Computed values

crystal	system	method	remark	result
amorphous Al2O3 with 7.2 OH/nm²	reaction Mo(CO)6 → Mo(CO)5* + CO at a full inhibitor layer of acetylacetone (enol) (bound by Hacac + OH* → C5H7O2* + H2O; 3.6 per nm²), less one molecule per cell,, 1.11 nm² cell	optB88-vdW//r2SCAN+rVV10	not checked against measurements; one patch of a glass that a learned potential made; the slab has a lower form	ΔE_TS (vs. separated reactants) 1.02 eV; ΔE‡ (from the adsorbed state) 1.67 eV; ΔE, separated reactants → adsorbed products 0.78 eV; reaction energy between isolated reactants and isolated products 0.66 eV
amorphous SiO2 with 4.1 OH per nm²	reaction [C4H12NSi]* + Ru(C6H6)(chd) → [C4H12NSi]Ru(C6H6)* + chd (Ru(C6H6)(chd) = (benzene)(1,3-cyclohexadiene)ruthenium) at a full inhibitor layer of bis(dimethylamino)dimethylsilane (bound by SiMe2(NMe2)2 + H* → SiC4H12N* + C2H7N; 2.1 per nm²), 1.45 nm² cell	r2SCAN+rVV10	not checked against measurements; from a constrained structure, not a true saddle; one patch of a glass that a learned potential made; the slab has a lower form; the true top may be higher	ΔE_TS (vs. separated reactants) 2.51 eV; ΔE‡ (from the adsorbed state) 3.27 eV
clean ruthenium (0001) surface	reaction Ru(cymene)(chd) → C16H21Ru* + H* (by C-H scission; Ru(cymene)(chd) = (1,3-cyclohexadiene)(p-cymene)ruthenium) at a full inhibitor layer of butanethiol (bound by BuSH → C4H9S* + ½ H2; 5.7 per nm²), less one molecule per cell,, 1.57 nm² cell	rev-vdW-DF2//r2SCAN+rVV10	not checked against measurements; an unconfirmed saddle	ΔE_TS (vs. separated reactants) 0.81 eV; ΔE‡ (from the adsorbed state) 1.53 eV; change in transition-state energy due to the inhibitor (inhibited − uninhibited, most favorable site on each) 2.64 eV
amorphous Si3N4 with 4.3 NH2 and 4.3 NH per 100 Å² of surface	reaction [C5H9O2]* + MoCl5 → Cl* + [C5H9O2]MoCl4 at a full inhibitor layer of pivalic acid (bound by tBuCOOH + NH2* → C5H9O2* + NH3; 3.4 per nm²), 1.16 nm² cell	HSE06-D3(BJ)//r2SCAN+rVV10	not checked against measurements; from a constrained structure, not a true saddle; its edge-sharing tetrahedra may be unusually reactive; one patch of a glass that a learned potential made; the slab has a lower form	ΔE_TS (vs. separated reactants) 5.10 eV